r2SCAN and HSE06 run on Gd3Bi5O12 (No. 217) finished: highest longitudinal piezoelectric constant e = 0.23 C m⁻², maximum d_33 over all directions = 3.3 pC/N, largest shear component of the piezoelectric strain tensor = 5.7 pC/N, hydrostatic d coefficient magnitude = 0.0 pC/N, max. longitudinal piezo voltage constant g = 20.0 mV m/N, largest electromechanical coupling k_t² = 0.3 %
DFT (r2SCAN) run on Ga4SnS7 (Pc) finished: highest longitudinal piezoelectric constant e = 0.25 C m⁻², maximum d_33 over all directions = 5.1 pC/N, largest shear component of the piezoelectric strain tensor = 7.1 pC/N, hydrostatic d coefficient magnitude = 2.7 pC/N, max. longitudinal piezo voltage constant g = 26.7 mV m/N, largest electromechanical coupling k_t² = 0.5 %
DFT (r2SCAN) run on Ag3Sn2Si3P6 (No. 217) finished: highest longitudinal piezoelectric constant e = 0.07 C m⁻², maximum d_33 over all directions = 0.7 pC/N, largest shear component of the piezoelectric strain tensor = 1.2 pC/N, hydrostatic d coefficient magnitude = 0.0 pC/N, max. longitudinal piezo voltage constant g = 3.2 mV m/N, largest electromechanical coupling k_t² = 0.0 %
DFT (r2SCAN) run on MgZn2S3 (Cmc21) finished: highest longitudinal piezoelectric constant e = 0.35 C m⁻², maximum d_33 over all directions = 4.5 pC/N, largest shear component of the piezoelectric strain tensor = 6.7 pC/N, hydrostatic d coefficient magnitude = 0.3 pC/N, max. longitudinal piezo voltage constant g = 60.9 mV m/N, largest electromechanical coupling k_t² = 1.3 %
r2SCAN+rVV10 and r2SCAN run on K3MoO(SH)S3 (Pmn21) finished: highest longitudinal piezoelectric constant e = 0.11 C m⁻², maximum d_33 over all directions = 3.1 pC/N, largest shear component of the piezoelectric strain tensor = 6.0 pC/N, hydrostatic d coefficient magnitude = 3.0 pC/N, max. longitudinal piezo voltage constant g = 58.3 mV m/N, largest electromechanical coupling k_t² = 0.5 %
DFT (r2SCAN) run on Mg7Al22O40 (No. 8) finished: highest longitudinal piezoelectric constant e = 0.10 C m⁻², maximum d_33 over all directions = 0.4 pC/N, largest shear component of the piezoelectric strain tensor = 0.7 pC/N, hydrostatic d coefficient magnitude = 0.2 pC/N, max. longitudinal piezo voltage constant g = 4.7 mV m/N, largest electromechanical coupling k_t² = 0.0 %
r2SCAN+U and HSE06 run on Mn2(PO4)Cl (No. 33) finished: highest longitudinal piezoelectric constant e = 0.39 C m⁻², maximum d_33 over all directions = 6.2 pC/N, largest shear component of the piezoelectric strain tensor = 13.3 pC/N, hydrostatic d coefficient magnitude = 1.5 pC/N, max. longitudinal piezo voltage constant g = 76.1 mV m/N, largest electromechanical coupling k_t² = 1.7 %
r2SCAN+U and HSE06 run on CuNiV4O12 (No. 5) finished: highest longitudinal piezoelectric constant e = 0.14 C m⁻², maximum d_33 over all directions = 1.5 pC/N, largest shear component of the piezoelectric strain tensor = 4.9 pC/N, hydrostatic d coefficient magnitude = 0.6 pC/N, max. longitudinal piezo voltage constant g = 19.3 mV m/N, largest electromechanical coupling k_t² = 0.2 %
DFT (r2SCAN) run on CaAl2O4 (No. 173) finished: highest longitudinal piezoelectric constant e = 0.61 C m⁻², maximum d_33 over all directions = 5.6 pC/N, largest shear component of the piezoelectric strain tensor = 11.3 pC/N, hydrostatic d coefficient magnitude = 4.7 pC/N, max. longitudinal piezo voltage constant g = 69.0 mV m/N, largest electromechanical coupling k_t² = 3.6 %
r2SCAN+rVV10 and r2SCAN run on K3SbS4 (No. 36) finished: highest longitudinal piezoelectric constant e = 0.45 C m⁻², hydrostatic d coefficient magnitude = 1.8 pC/N, largest electromechanical coupling k_t² = 11.3 %
DFT (r2SCAN) run on Be4TeO7 (No. 216) finished: highest longitudinal piezoelectric constant e = 0.00 C m⁻², maximum d_33 over all directions = 0.0 pC/N, largest shear component of the piezoelectric strain tensor = 0.0 pC/N, hydrostatic d coefficient magnitude = 0.0 pC/N, max. longitudinal piezo voltage constant g = 0.1 mV m/N, largest electromechanical coupling k_t² = 0.0 %
DFT (r2SCAN) run on Ba2BiVO6 (No. 36) finished: highest longitudinal piezoelectric constant e = 0.34 C m⁻², maximum d_33 over all directions = 3.9 pC/N, largest shear component of the piezoelectric strain tensor = 13.7 pC/N, hydrostatic d coefficient magnitude = 5.4 pC/N, max. longitudinal piezo voltage constant g = 34.0 mV m/N, largest electromechanical coupling k_t² = 0.8 %
r2SCAN+U and HSE06 run on MnInTeO6 (Pc) finished: highest longitudinal piezoelectric constant e = 0.68 C m⁻², maximum d_33 over all directions = 5.8 pC/N, largest shear component of the piezoelectric strain tensor = 9.2 pC/N, hydrostatic d coefficient magnitude = 3.3 pC/N, max. longitudinal piezo voltage constant g = 44.5 mV m/N, largest electromechanical coupling k_t² = 1.1 %
DFT (r2SCAN) run on CdSiAsP (I212121) finished: highest longitudinal piezoelectric constant e = 0.10 C m⁻², maximum d_33 over all directions = 1.0 pC/N, largest shear component of the piezoelectric strain tensor = 3.1 pC/N, hydrostatic d coefficient magnitude = 0.0 pC/N, max. longitudinal piezo voltage constant g = 8.3 mV m/N, largest electromechanical coupling k_t² = 0.1 %
r2SCAN+rVV10 and r2SCAN run on Cd4TeSe2S (I-42m) finished: highest longitudinal piezoelectric constant e = 0.24 C m⁻², maximum d_33 over all directions = 5.4 pC/N, largest shear component of the piezoelectric strain tensor = 9.7 pC/N, hydrostatic d coefficient magnitude = 0.0 pC/N, max. longitudinal piezo voltage constant g = 60.1 mV m/N, largest electromechanical coupling k_t² = 0.8 %
DFT (r2SCAN) run on AlPO4 (No. 4) finished: highest longitudinal piezoelectric constant e = 0.14 C m⁻², maximum d_33 over all directions = 2.5 pC/N, largest shear component of the piezoelectric strain tensor = 6.7 pC/N, hydrostatic d coefficient magnitude = 1.1 pC/N, max. longitudinal piezo voltage constant g = 72.0 mV m/N, largest electromechanical coupling k_t² = 1.0 %
DFT (r2SCAN) run on SrCa(CO3)2 (No. 26) finished: highest longitudinal piezoelectric constant e = 0.20 C m⁻², maximum d_33 over all directions = 4.7 pC/N, largest shear component of the piezoelectric strain tensor = 7.3 pC/N, hydrostatic d coefficient magnitude = 1.1 pC/N, max. longitudinal piezo voltage constant g = 80.3 mV m/N, largest electromechanical coupling k_t² = 0.4 %
r2SCAN+rVV10 and r2SCAN run on KLaGeSe4 (No. 4) finished: highest longitudinal piezoelectric constant e = 0.57 C m⁻², maximum d_33 over all directions = 12.2 pC/N, largest shear component of the piezoelectric strain tensor = 14.9 pC/N, hydrostatic d coefficient magnitude = 7.1 pC/N, max. longitudinal piezo voltage constant g = 100 mV m/N, largest electromechanical coupling k_t² = 5.3 %
DFT (r2SCAN) run on Sc3InS6 (No. 146) finished: highest longitudinal piezoelectric constant e = 0.21 C m⁻², maximum d_33 over all directions = 2.6 pC/N, largest shear component of the piezoelectric strain tensor = 4.5 pC/N, hydrostatic d coefficient magnitude = 1.1 pC/N, max. longitudinal piezo voltage constant g = 14.5 mV m/N, largest electromechanical coupling k_t² = 0.2 %
DFT (r2SCAN) run on GaVO4 (No. 30) finished: highest longitudinal piezoelectric constant e = 3.92 C m⁻², maximum d_33 over all directions = 75.2 pC/N, largest shear component of the piezoelectric strain tensor = 194 pC/N, hydrostatic d coefficient magnitude = 5.0 pC/N, max. longitudinal piezo voltage constant g = 114 mV m/N, largest electromechanical coupling k_t² = 21.3 %
r2SCAN+U and HSE06 run on Cu3Fe4V6O24 (No. 1) finished: highest longitudinal piezoelectric constant e = 0.30 C m⁻², maximum d_33 over all directions = 3.3 pC/N, largest shear component of the piezoelectric strain tensor = 5.5 pC/N, hydrostatic d coefficient magnitude = 0.5 pC/N, max. longitudinal piezo voltage constant g = 21.4 mV m/N, largest electromechanical coupling k_t² = 0.4 %
r2SCAN+U and HSE06 run on TbFe3(BO3)4 (R32) finished: highest longitudinal piezoelectric constant e = 0.89 C m⁻², maximum d_33 over all directions = 9.0 pC/N, largest shear component of the piezoelectric strain tensor = 21.5 pC/N, hydrostatic d coefficient magnitude = 0.0 pC/N, max. longitudinal piezo voltage constant g = 65.5 mV m/N, largest electromechanical coupling k_t² = 2.0 %
r2SCAN+rVV10 and r2SCAN run on Sn2SeS3 (Pm) finished: highest longitudinal piezoelectric constant e = 0.08 C m⁻², maximum d_33 over all directions = 2.1 pC/N, largest shear component of the piezoelectric strain tensor = 3.9 pC/N, hydrostatic d coefficient magnitude = 1.3 pC/N, max. longitudinal piezo voltage constant g = 28.6 mV m/N, largest electromechanical coupling k_t² = 0.1 %
DFT (r2SCAN) run on Si (I-43m) finished: highest longitudinal piezoelectric constant e = 0.00 C m⁻², maximum d_33 over all directions = 0.0 pC/N, largest shear component of the piezoelectric strain tensor = 0.0 pC/N, hydrostatic d coefficient magnitude = 0.0 pC/N, max. longitudinal piezo voltage constant g = 0.2 mV m/N, largest electromechanical coupling k_t² = 0.0 %
DFT (r2SCAN) run on Mg2InNbO6 (No. 146) finished: highest longitudinal piezoelectric constant e = 0.91 C m⁻², maximum d_33 over all directions = 6.4 pC/N, largest shear component of the piezoelectric strain tensor = 13.0 pC/N, hydrostatic d coefficient magnitude = 0.5 pC/N, max. longitudinal piezo voltage constant g = 41.9 mV m/N, largest electromechanical coupling k_t² = 2.0 %
r2SCAN+rVV10 and r2SCAN run on SrLaPS (No. 160) finished: highest longitudinal piezoelectric constant e = 0.28 C m⁻², maximum d_33 over all directions = 2.4 pC/N, largest shear component of the piezoelectric strain tensor = 4.9 pC/N, hydrostatic d coefficient magnitude = 0.1 pC/N, max. longitudinal piezo voltage constant g = 14.1 mV m/N, largest electromechanical coupling k_t² = 0.3 %
r2SCAN+U and HSE06 run on NiCr3(PO4)4 (No. 6) finished: highest longitudinal piezoelectric constant e = 0.24 C m⁻², maximum d_33 over all directions = 1.9 pC/N, largest shear component of the piezoelectric strain tensor = 4.3 pC/N, hydrostatic d coefficient magnitude = 0.3 pC/N, max. longitudinal piezo voltage constant g = 24.4 mV m/N, largest electromechanical coupling k_t² = 0.4 %
DFT (r2SCAN) run on SbO(AsO4) (P212121) finished: highest longitudinal piezoelectric constant e = 0.06 C m⁻², maximum d_33 over all directions = 0.5 pC/N, largest shear component of the piezoelectric strain tensor = 1.8 pC/N, hydrostatic d coefficient magnitude = 0.0 pC/N, max. longitudinal piezo voltage constant g = 7.4 mV m/N, largest electromechanical coupling k_t² = 0.0 %
r2SCAN+U and HSE06 run on LaMnSbO6 (P312) finished: highest longitudinal piezoelectric constant e = 0.50 C m⁻², maximum d_33 over all directions = 4.3 pC/N, largest shear component of the piezoelectric strain tensor = 9.3 pC/N, hydrostatic d coefficient magnitude = 0.0 pC/N, max. longitudinal piezo voltage constant g = 28.6 mV m/N, largest electromechanical coupling k_t² = 0.6 %
DFT (r2SCAN) run on Zn2SeS (No. 156) finished: highest longitudinal piezoelectric constant e = 0.12 C m⁻², maximum d_33 over all directions = 2.0 pC/N, largest shear component of the piezoelectric strain tensor = 3.5 pC/N, hydrostatic d coefficient magnitude = 0.4 pC/N, max. longitudinal piezo voltage constant g = 25.1 mV m/N, largest electromechanical coupling k_t² = 0.2 %
DFT (r2SCAN) run on Na3SbS3 (No. 198) finished: highest longitudinal piezoelectric constant e = 0.17 C m⁻², maximum d_33 over all directions = 6.3 pC/N, largest shear component of the piezoelectric strain tensor = 11.0 pC/N, hydrostatic d coefficient magnitude = 0.0 pC/N, max. longitudinal piezo voltage constant g = 60.4 mV m/N, largest electromechanical coupling k_t² = 0.6 %
DFT (r2SCAN) run on RbSb(SO4)F2 (No. 33) finished: highest longitudinal piezoelectric constant e = 0.18 C m⁻², maximum d_33 over all directions = 8.5 pC/N, hydrostatic d coefficient magnitude = 6.3 pC/N, max. longitudinal piezo voltage constant g = 117 mV m/N, largest electromechanical coupling k_t² = 1.3 %, thin-film piezo coefficient e31f (max.) = 0.30 C m⁻²